DFT results

[transition-state theory on HSE06-D3(BJ)//r²SCAN+rVV10] 2×1-reconstructed Si(001), otherwise H-terminated, reaction SiH4(g) → SiH3* + H* (dissociative adsorption) at the two atoms of one dimer (bare Si and bare Si), 2.36 nm² cell (remark: r2SCAN+rVV10 missed its lab check on barriers): log10 of the rate constant in s⁻¹ from the adsorbed state at 800 °C = 11.0, log10 of the rate constant in s⁻¹ from the adsorbed state at 1000 °C = 11.1
[transition-state theory on r²SCAN+rVV10] (101) surface of α-cristobalite SiO2 with 4.9 Q³ silanols per nm², reaction O-H* + InCl3 → O-InCl2* + HCl (first ligand exchange), 1.63 nm² cell (remark: this method missed its lab check on barriers; the products lie above the transition state): log10 of the rate constant (s⁻¹) for reaction from the adsorbed state at 100 °C = 4.5, log10 of the rate constant (s⁻¹) for reaction from the adsorbed state at 200 °C = 6.1, log10 of the rate constant (s⁻¹) for reaction from the adsorbed state at 300 °C = 7.1, log10 of the rate constant (s⁻¹) for reaction from the adsorbed state at 400 °C = 7.8
[transition-state theory on rev-vdW-DF2//r²SCAN+rVV10] 4H-SiC(000-1) with single-bilayer steps and hydrogen passivation everywhere but the reaction site, reaction SiCl4(g) → SiCl3* + Cl* (dissociative adsorption) at two neighbouring atoms of a step's edge (bare Si and bare Si), 2.62 nm² cell (remark: r2SCAN+rVV10 missed its lab check on barriers; a spin crossing wasn't calculated; its electronic state is in doubt): log10 of the rate constant in s⁻¹ from the adsorbed state at 1100 °C = 11.9
[transition-state theory on r²SCAN+rVV10] Si(001)-(2×1):H, reaction H* + H* → H2(g) (recombinative desorption) at neighbouring atoms of two dimers in one row (Si-H and Sn-H), 2.36 nm² cell (remark: this method missed its lab check on barriers): log10 of the rate coefficient for crossing the barrier, in s⁻¹, at 400 °C = 1.4, log10 of the rate coefficient for crossing the barrier, in s⁻¹, at 600 °C = 4.2, log10 of the rate coefficient for crossing the barrier, in s⁻¹, at 800 °C = 6.0, log10 of the rate coefficient for crossing the barrier, in s⁻¹, at 1000 °C = 7.2